Simulation summary

crystal; space group; case; theory; remark; result
NiSi (nickel silicide); Pnma; antimony on the silicon site (Sb_Si); RPBE + defect scattering theory; not checked against measurements; average residual resistivity per at.% over crystal directions, dilute limit 2.38 μΩ cm per at.%
YSi (yttrium silicide); Cmcm; carbon on the silicon site (C_Si); PBEsol + defect scattering theory; "not checked against measurements; another form has nearly the same energy"; average residual resistivity per at.% over crystal directions, dilute limit 23.4 μΩ cm per at.%
CoSi; P213; interstitial H; LAK + defect scattering theory; "not checked against measurements; only the initial slope, as a whole at.% may add far less; may not be converged with the cell's size"; Δρ_0/c in the dilute limit 54.8 μΩ cm per at.%
MoSi₂ (molybdenum silicide); I4/mmm; hafnium on the silicon site (Hf_Si); RPBE + defect scattering theory; "not checked against measurements; only the initial slope, as a whole at.% may add far less"; average residual resistivity per at.% over crystal directions, dilute limit 17.1 μΩ cm per at.%